DFT results

Task: estimate the GGA-PBEsol result for AgCu₅Al₆ in Pmmm, #47.
Answer: formation energy from the elements -0.1 eV per atom

Task: estimate the GGA-PBEsol result for Li2NbBiO6 in R3 (-1% biaxial strain in the (0001) plane).
Answer: energy relative to the unstrained structure 1.676 meV/atom and mean in-plane stress σ∥ (positive = tensile) -1.604 GPa

Q: What does GGA-PBE give for Lu2VCrO6 in P4/mmm?
A: The density of states within about 0.2 eV of the Fermi energy is 0.319 states/eV per atom and the largest on-site spin moment is 2.540 Bohr magnetons.

Q: What does PET-MAD-S 1.6 (machine-learned potential) give for BC8 Sn (+2% strain applied along the [001] axis)?
A: The energy relative to the unstrained structure is 2.231 meV/atom and the uniaxial stress σ (positive in tension) is 1.106 GPa.

Q: What does LDA give for GaSbBr in P3̄m1, #164 (in the GaSbI lattice)?
A: The density of states within about 0.2 eV of the Fermi energy is 0.456 states/eV per atom.

Task: estimate the GGA-PBEsol result for Hf₂VCN₂ in P3m1, #156 (remark: doubtful: it includes the strain energy of another functional's geometry).
Answer: formation energy from the elements -1.6 eV per atom

Q: What does r²SCAN give for InGa₂P₃ in I4̄m2, #119 (-3.6% strain applied along the [100] axis)?
A: The average volume per atom is 22 A^3/atom.

Task: estimate the MACE-MPA-0 (machine-learned potential) result for Be₃In in P6̄m2, #187 (in the Be₃Al lattice) (remark: doubtful: it relaxed to a cell whose proportions differ from the given one's by over 8%).
Answer: lowest optical phonon frequency at Γ (imaginary shown as negative) 147.8 cm^-1